Calculated properties

formula  system  method  remark  result
H–Ge(100)(2×1) with one Ge–H bond per dimer atom  band of the symmetric C-H stretch of CH3 bonded to N (the lower in wavenumber of 2 such; 2 modes per cell) at the reacting site after the step Ge-H* + Hf(NEtMe)4 → Ge-Hf(NEtMe)3* + HNEtMe, slab model with a cell area of 1.3 nm²  r2SCAN+rVV10  the product may have lower forms  harmonic wavenumber of the band's lowest mode 2902 cm-1; harmonic wavenumber of the band's highest mode 2908 cm-1
otherwise H-covered Si(110)  band of the rock of CH3 bonded to Si (mixed with the wag of SiH2 bonded to C and Si; the higher in wavenumber of 2 such; 2 modes per cell) at the reacting site after the step SiH3CH3(g) → SiH2CH3* + H* (at two bonded surface atoms (bare Si and bare Si)), 1.3 nm² cell  r2SCAN+rVV10  the product may have lower forms  harmonic wavenumber of the band's lowest mode 867 cm-1; harmonic wavenumber of the band's highest mode 885 cm-1; harmonic wavenumber (as seen by a field normal to the surface) 868 cm-1; harmonic wavenumber (as seen by a field parallel to the surface) 875 cm-1
amorphous SiO2 surface carrying 4.1 × 10¹⁴ OH/cm²  band of the Hf-N stretch of N bonded to two C and Hf (mixed with the rock of CH3 bonded to C; 2 modes per cell) at the reacting site after the step O-H* + O-Hf(NEtMe)3* → (O)2Hf(NEtMe)2* + HNEtMe (earlier: Hf(NEtMe)4 binds at O-H and loses NEtMe as HNEtMe), slab model with a cell area of 1.5 nm²  r2SCAN+rVV10  such values missed their lab check in r2SCAN+rVV10; one small patch, and a learned potential made the glass; the product may have lower forms  harmonic wavenumber of the band's lowest mode 577 cm-1; harmonic wavenumber of the band's highest mode 587 cm-1; harmonic wavenumber (as seen by a field normal to the surface) 577 cm-1; harmonic wavenumber (as seen by a field parallel to the surface) 585 cm-1
AlN(0001), with NH2 on three in four of the top Al atoms and NH3 on the rest  band of the N-H stretch of hydrogen-bonded NH2 bonded to Al (3 modes per cell), 1.0 nm² cell  r2SCAN+rVV10  the slab has an unscreened polarization field  harmonic wavenumber of the band's lowest mode 3389 cm-1; harmonic wavenumber of the band's highest mode 3394 cm-1
β-phase Si3N4 (0001) surface with areal densities of 6.0 OH/nm² and 6.0 NH/nm²  band of the Si-O stretch of OH bonded to Si (mixed with the antisymmetric Si-N stretch of NH bonded to two Si; motion of the slab's own bonds; 15 modes per cell), slab model with a cell area of 1.5 nm²  r2SCAN+rVV10  such values missed their lab check in r2SCAN+rVV10  harmonic wavenumber of the band's lowest mode 880 cm-1; harmonic wavenumber of the band's highest mode 952 cm-1; harmonic wavenumber (as seen by a field normal to the surface) 948 cm-1; harmonic wavenumber (as seen by a field parallel to the surface) 928 cm-1
zinc-blende ZnS(110) with 1 ML of H2S (one per surface Zn), one-third dissociated into SH and H  band of the S-H stretch of SH2 bonded to Zn (the 2nd highest in wavenumber of 6 such; 3 modes per cell), slab model with a cell area of 1.2 nm²  r2SCAN+rVV10  -  harmonic wavenumber of the band's lowest mode 2404 cm-1; harmonic wavenumber of the band's highest mode 2449 cm-1; harmonic wavenumber (as seen by a field normal to the surface) 2446 cm-1; harmonic wavenumber (as seen by a field parallel to the surface) 2431 cm-1
hydroxylated MgO(111), with 13.1 bridging OH per nm²  band of the O-H stretch of weakly hydrogen-bonded OH bonded to three Mg (3 modes per cell) at the reacting site after the step O-H* + HfCl4 → O-HfCl3* + HCl, slab model with a cell area of 0.9 nm²  r2SCAN+rVV10  such values missed their lab check in r2SCAN+rVV10; the product may have lower forms  harmonic wavenumber of the band's lowest mode 3711 cm-1; harmonic wavenumber of the band's highest mode 3723 cm-1; harmonic wavenumber (as seen by a field normal to the surface) 3722 cm-1; harmonic wavenumber (as seen by a field parallel to the surface) 3713 cm-1
dimerized 2×1 (100) surface of Si0.5Ge0.5 with one hydrogen atom chemisorbed on each dimer atom  band of the rock of CH3 bonded to N (mixed with the antisymmetric deformation of CH3 bonded to N; the highest in wavenumber of 3 such; 3 modes per cell) at the reacting site after the step Si-H* + Hf(NMe2)4 → Si-Hf(NMe2)3* + HNMe2, slab model with a cell area of 1.2 nm²  r2SCAN+rVV10  one random arrangement of the alloy; the product may have lower forms  harmonic wavenumber of the band's lowest mode 1283 cm-1; harmonic wavenumber of the band's highest mode 1287 cm-1
fluorinated monoclinic HfO2(-111), with 18.3 F per nm²  band of the Hf-F stretch of F bonded to Hf (6 modes per cell), 1.3 nm² cell  r2SCAN+rVV10  such values missed their lab check in r2SCAN+rVV10  harmonic wavenumber of the band's lowest mode 645 cm-1; harmonic wavenumber of the band's highest mode 677 cm-1; harmonic wavenumber (as seen by a field normal to the surface) 677 cm-1; harmonic wavenumber (as seen by a field parallel to the surface) 646 cm-1
hydroxylated alpha-Al2O3 (0001) carrying 15.3 × 10¹⁴ bridging OH/cm²  band of the bend of OH bonded to two Al (the higher in wavenumber of 2 such; 2 modes per cell) at the reacting site after the step O-H* + HfCl4 → O-HfCl3* + HCl, slab model with a cell area of 1.4 nm²  r2SCAN+rVV10  such values missed their lab check in r2SCAN+rVV10; the product may have lower forms  harmonic wavenumber of the band's lowest mode 931 cm-1; harmonic wavenumber of the band's highest mode 940 cm-1; harmonic wavenumber (as seen by a field normal to the surface) 938 cm-1; harmonic wavenumber (as seen by a field parallel to the surface) 933 cm-1
clean GaN(0001)-2×2 with Ga adatoms  band of the bend of GaH bonded to three N (mixed with the wag of H bonded to two Ga; 2 modes per cell) at the reacting site after the step H2(g) → H* + H* (at an adatom and the nearest rest atom (bare Ga and bare Ga)), 1.0 nm² cell  r2SCAN+rVV10  the product may have lower forms; less sure, as it couples to atoms that were held  harmonic wavenumber of the band's lowest mode 576 cm-1; harmonic wavenumber of the band's highest mode 593 cm-1
clean Si0.25Ge0.75(001)-2×1  band of the rock of GeH3 bonded to Si (mixed with the motion of the slab's own bonds; 2 modes per cell) at the reacting site after the step GeH4(g) → GeH3* + H* (at the two atoms of one dimer (bare Si and bare Si)), 2.5 nm² cell  r2SCAN+rVV10  the product may have lower forms  harmonic wavenumber of the band's lowest mode 464 cm-1; harmonic wavenumber of the band's highest mode 479 cm-1